According to HSE06, a neutral Sr interstitial in SrCa₈Pd₆ [R3̄, No. 148] (30-atom cell) has an electronic density of states near the Fermi level (within about 0.4 eV) of 0.372 states/eV per atom. According to MS-PBEl, ZrNbMn₂ [Fm3̄m, No. 225] has a magnetization M of 0.06 μ_B/atom. At the HSE06 level, the (11-20) surface of TiNb3CN3 [R3m] (7.7 Å film) shows a calculated band gap of 0.00 eV. According to optB86b-vdW+U, Sn substituting for As (site 2 of 2) in Ti3Ni4As4 [I-42m] (1 in 12) (remark: doubtful: the moment doesn't fit the electron count, so bands are partly filled on this k-mesh) has a M_tot per cell of 0.630 Bohr magnetons and a maximum site-projected spin moment of 0.067 Bohr magnetons. According to PBEsol, a neutral missing P atom (site 5 of 5) in ordered In₀.₂₅Ga₀.₇₅P₀.₈₇₅As₀.₁₂₅ [Cm, No. 8] (32-atom cell, from the pure elements) has a defect formation energy of 2.66 eV. At the r2SCAN+D4+SOC level, a (1 0 0)-oriented surface of In₃P₂As [Pmn2₁, No. 31] (6.3 Å film) (remark: doubtful: it includes the strain energy of another functional's geometry) shows a surface energy per unit area of 0.80 J/m². At the PBEsol level, ZrSnSiGeO8 [I-4m2] shows a heat of formation of -2.44 eV/atom. According to PET-OMat-S (machine-learned potential), ordered CrIn₂Se₀.₅S₃.₅ [Cm, No. 8] has a mean atomic volume of 22.8 Å³/atom.